DFT results

1. BaPdSn (P213): PBEsol enthalpy of formation -0.7 eV per atom
2. NaCu3ZrSe2S2 (Cmm2): PBEsol enthalpy of formation -0.7 eV per atom